silicon vacancy near the interface between SiO2 and Si0.75Ge0.25(110) strained to the Si lattice, 0.8 Å into the Si0.75Ge0.25 from interface 2, at a site bonded to 1 O + 3 Si
functional: HSE06
remark: one site in one model; one charge is only metastable; includes a wider rearrangement of the stack; its rebonding leaves an atom further out short of a bond; not converged with the cell's size; this method missed its lab check; includes rebonding
configuration-coordinate difference ΔQ between the +2 and 0 charge states: 20.1 amu^½ Å

CCHCHCC on Al-terminated D0₂₃-ZrAl3(110)
functional: RPBE//rev-vdW-DF2
remark: the same calculation in rev-vdW-DF2 missed its lab check
formation energy relative to CH4(g) and H2(g): 8.27 eV

non-crystalline In–Ga–Zn oxide with [In]:[Ga]:[Zn] = 2:3:1, O atom (neighbours Zn at 1.92 Å (which has 4 O), Ga at 1.95 Å (4 O), In at 2.19 Å (5 O), In at 2.46 Å (6 O); 2.85 Å from the defect) at an O vacancy (charge 0; the missing O was bonded to 1 In and 2 Ga; nearest metals Ga at 1.6 Å, In at 1.7 Å, Ga at 2.2 Å, Zn at 2.9 Å and In at 3.1 Å), 1 eV broadening, energy scale calibrated to ZnO's measured peak
functional: LAK with a full core hole on r2SCAN geometries
remark: such values missed their lab check; a learned potential made the glass
oxygen K-edge XAS onset (0.25 Mb cross-section threshold): 531.94 eV
O K-edge XAS centroid (528–548 eV): 538.02 eV
X-ray absorption peak energy Ep (O K edge, 1st of 3 peaks): 533.0 eV
energy of the 2nd of 3 maxima in the oxygen K-edge X-ray absorption spectrum: 536.1 eV
O K-edge absorption peak energy (3rd of 3 peaks): 540.7 eV

Ni3Si (Pm-3m), Co interstitial
functional: r²SCAN
remark: not checked against measurements
heat of solution of Co from bulk cobalt: 4.13 eV

the aqueous cleavage of the Si-N bond of Si(SiH3)2(NH2)-NHSiH3 (a cluster model of silicon-rich nitride) by HF, 3 further explicit waters, etchant at 1 mol/L, associative path
functional: LC-ωPBE-D3(BJ)/SMD//B3LYP-D4
remark: this method missed its lab check; probably overstates the barrier, as another protonated group would leave first; a lower path may exist; ωB97M-V's Si-N barriers are far below those from measured etch rates
ΔG‡ at 25 °C (maximum rise in G from the reactants or any prior minimum): 64.8 kJ mol⁻¹
log10 of the per-bond transition state theory rate in s⁻¹ at 25 °C in 1 M etchant: 1.4

chlorinated (110) face of rutile-phase TiO2 carrying 2.6 terminally bound and 2.6 bridge-bonded chlorine atoms per nm², etch step *TiCl2 + HF(g) → *TiCl2-F + H (on 1 O), where F is shared with Ti (HF splitting its H-F bond), at a site where one Ti atom starts bonded to O at 1.83, O at 1.84, O at 1.96, O at 2.01, Cl at 2.47, Cl at 2.50 Å, 1.15 nm² cell
functional: r2SCAN+rVV10
remark: includes the strain of a crowded layer; sensitive to the slab's thickness; the saddle covers only a later part of the step
TS Bader partial charge on the reacting Ti atom: 2.27 e
TS Bader partial charge on the reacting O atom: -1.27 e
TS Bader partial charge on the reacting F atom: -0.77 e
TS Bader partial charge on the reacting H atom: 0.74 e

SiH4 adsorbed on Ru(0001) already carrying 5.9 Cl adatoms per square nanometre, 1.02 nm² cell
functional: rev-vdW-DF2
remark: a pose with a barely broken bond is lower; an adsorbed state may be short-lived; only a state on top of the layer, and a chemisorbed one may have been missed; it may split as it lands
adsorbate Si–H bond length: 1.49 Å

amorphous InGaZnO4 with 6.9 OH per nm², C atom (in C5H14NOSn; bonded to H, 2 C and Sn) of the adsorbed product of the step O-Sn(iPr)(NMe2)2* + H2O → O-Sn(iPr)(NMe2)(OH)* + HNMe2 (earlier: Sn(iPr)(NMe2)3 binds at O-H and loses NMe2 as HNMe2), coverage 0.86 per nm²
functional: HSE06 ΔSCF on r2SCAN+rVV10 geometries
remark: its lab check passed, but had no case like this; one small patch, and a learned potential made the glass; the surface is metastable, as it has a lower form; the product may have lower forms
C 1s binding energy (referenced to the vacuum level of the adsorbate-free surface, calibrated to one measured line): 289.65 eV

interstitial O near the interfaces of the Hf0.5Zr0.5O2/SiO2 stack on Si(001), 0.2 Å into the amorphous SiO2 from interface 3, the second interface of SiO2 with Hf0.5Zr0.5O2, bonded to 1 Hf + 2 Si at charge -2
functional: HSE06
remark: one site in one model; shallow levels aren't counted
defect charge stable across the Si bandgap: -2 e

CH2CCH adsorbed on Rh(100)
functional: r2SCAN+rVV10//rev-vdW-DF2
remark: the same calculation in rev-vdW-DF2 missed its lab check
formation energy relative to CH4(g) and H2(g): 2.26 eV

amorphous-phase HfF4, ligand transfer F* + HCOOH → HCOO* + HF, which hands HCOO to a top Hf atom (originally bonded to 6 F), 1.39 nm² cell
functional: ωB97M-V//r2SCAN+rVV10
remark: r2SCAN+rVV10 missed its lab check on barriers; a lower path may exist; one site of one small amorphous model
activation barrier relative to the adsorbed state: 1.95 eV
energy of the TS referenced to the separated reactants: 0.34 eV
reverse barrier height referenced to an intermediate: 0.91 eV

entrance-channel complex of the gas-phase Ga(NH2)F2 + NH3 → Ga(NH2)2F + HF protolysis, singlet
functional: ωB97M-V//ωB97X-D3(BJ)
remark: not checked against measurements
enthalpy relative to the separated reactants at 298 K: -118.6 kJ mol⁻¹

intermediate of the gas-phase protolysis IrCl(CO)3 + CH3CH(CH3)OH → Ir(CH3CH(CH3)O)(CO)3 + HCl, singlet, whose only reacting bonds are the old H-O and the new Ir-O, off the path
functional: PBE0-D3(BJ)//ωB97X-D3(BJ)
remark: not checked against measurements
enthalpy relative to the separated reactants at 298 K: 35.4 kJ mol⁻¹

HfZrO4 (Pc), W-for-Hf substitution neighboring the O vacancy, polar orthorhombic phase, Hf and Zr in alternate (001) planes, charge +2, on the O site with 2 Hf at 2.13 to 2.25 Å and 2 Zr at 2.13 to 2.26 Å
functional: r²SCAN
remark: the ground state's spin is unsure
⟨q_Bader⟩ over 2 O atoms at 2.0 Å from the defect centre: -1.31 e
O Bader charge (one atom, 2.1 Å from the defect center): -1.31 e
q_Bader(O) for one atom 2.6 Å from the defect center (lower of 2 distinct values at this distance): -1.27 e
Bader charge on a single O atom at 2.6 Å from the defect centre, the higher of 2 distinct values there: -1.18 e
⟨q_Bader⟩ over 2 Zr atoms at 2.7 Å from the defect centre: 2.58 e
O Bader charge (one atom, 2.9 Å from the defect center): -1.26 e

C (Fd-3m), interstitial N, charge 0, C2v symmetry, local vibrational mode: the 2nd highest of 2
functional: PBEsol at r2SCAN's lattice
harm. freq.: 1462 cm^-1

Cs single atom + V_Se(top) in free-standing GaSe monolayer
functional: rev-vdW-DF2 on r2SCAN+rVV10 geometries
remark: the same calculation in r2SCAN+rVV10 missed its lab check
depth of the deepest binding site below the free-atom energy (positive if bound): 2.28 eV
most favourable site energy, adatom on the perfect sheet taken as zero: -0.82 eV

a shorted capacitor of tetragonal (P4mm) PbZr0.5Ti0.5O3 (001) between Ni(001) electrodes, 16 cation planes thick, ending in (Zr,Ti)O2 below and PbO above, ordered alloy, fcc Ni strained to fit the film, single domain, polarized away from the top interface, at the interface that the polarization points away from
functional: r2SCAN+rVV10
remark: not checked against measurements; an interface reacted
vertical distance between the outermost film cations and the electrode's surface plane: 2.41 Å
electrode rumpling (first atomic layer): 0.25 Å
total Bader charge in the interface-side half of the electrode slab: 2.67 e/nm²
mean magnetic moment in the electrode's first plane: 0.74 μB
mean QTAIM charge of the outermost O atoms in the film: -1.18 e
furthest extent of the film's oxygen beyond its last cation layer towards the electrode: 1.42 Å

a-In-Zn-O (cation ratio In:Zn = 1:3), Zn atom (bonded to 4 O; 3.18 Å from the defect) at interstitial H (charge +1; as a hydroxyl; nearest metals Zn at 2.3 Å, In at 2.5 Å, In at 2.5 Å, In at 2.7 Å and In at 2.8 Å)
functional: r²SCAN
remark: such values missed their lab check; a learned potential made the glass
⁶⁷Zn quadrupole coupling constant (C_Q): 19.8 MHz
quadrupolar asymmetry: 0.39

splitting of surface-bound Ta(CH3O)4(NH2) into surface-bound Ta(CH3O)3(NH2) and CH3O on the nitrogen-terminated (10-11) face of the epsilon phase of TaN
functional: rev-vdW-DF2
remark: this method puts whole depositions too far uphill; a bond is so stretched that an adsorbate may be little more than its pieces
reaction energy with each species adsorbed separately: -1.29 eV

additional Cl atom in a-W36Si14N50, in one cell, at the most stable site, with nearby atoms W 2.51, N 2.67, N 2.69, W 2.72, N 2.82 Å away, without zero-point energy
functional: r²SCAN
remark: not checked against measurements; a cell of the glass isn't fully settled; a learned potential made the glass
energy of solution per solute atom at the most favorable site with respect to gas-phase Cl2: -1.13 eV

HfO2/SiO2 gate stack on Si(110), Hf atom (bonded to 5 O at 2.00 to 2.18 Å and 1 H at 2.04 Å; bonded to the added H; 4.0 Å into the amorphous HfO2 from the SiO2/HfO2 interface nearest the channel's lower face) at interstitial H (charge -1; 3.7 Å into the amorphous HfO2 from the SiO2/HfO2 interface nearest the channel's lower face) in a stack
functional: PBEsol ΔSCF on HSE06 geometries
remark: atoms' shifts narrowly missed their lab check; one small model of the interface; includes a wider rearrangement of the stack; without the defect, a final state kept from drawing electrons into an empty level; a final state kept from drawing electrons into an empty level; the frozen core made Hf's shifts 21% too large in test molecules
Hf 4f core-level shift relative to the same atom in the defect-free structure: 0.11 eV
initial-state term of ΔEB(Hf 4f) relative to the same atom in the defect-free model: 0.27 eV
final-state component of the Hf 4f CLS vs. the same atom in the defect-free cell: -0.16 eV

hydroxylated monoclinic HfO2(001), with 7.6 bridging OH per nm², then modified (OH replaced by Cl: 0.9 per nm²), recoil ejection of HfCl from the surface, kick along the outward normal to the group HfCl as a whole with ligands that it shared with its neighbours, which has 5 Hf-O and 1 Cl-Hf bonds to the surface and whose Hf lies 1.80 Å below the highest atom, 1.06 nm² cell at 0 K
functional: r2SCAN+rVV10 on r2SCAN geometries
remark: not checked against measurements
energy cost of removing a neutral HfCl group with both fragment and surface held rigid: 20.57 eV

β-Si3N4(0001) functionalized with 6.0 NH2 and 6.0 NH per square nanometer, reaction N-H* + AlH3(NMe3) → N-AlH2(NMe3)* + H2 (first ligand exchange), 1.50 nm² cell
functional: HSE06-D3(BJ)//r2SCAN+rVV10
remark: not checked against measurements
adsorption energy E_ads of the reactant (negative = exothermic): -0.90 eV
reaction energy with reactants and products at infinite separation: -1.10 eV
reaction energy ΔE from non-interacting reactants to adsorbed products, desorption not included: -1.17 eV
energy of desorption of the volatile reaction product: 0.07 eV

elimination of one CH3CH(CH2)CH3 ligand from surface-bound Al(CH3CH(CH2)CH3)2(ethylcyclopentadienyl), leaving Al(CH3CH(CH2)CH3)(ethylcyclopentadienyl)* and CH3CH(CH2)CH3* on the Al-terminated (100) face of NiAl
functional: rev-vdW-DF2
remark: this method missed its lab check; no saddle was found on the path
highest energy on the proposed pathway, relative to the vapor-phase reactant: -2.84 eV